Computed values

optB88-vdW run on CdZn4S3Te2 in Imm2 finished: computed minimum direct band gap = 0.707 eV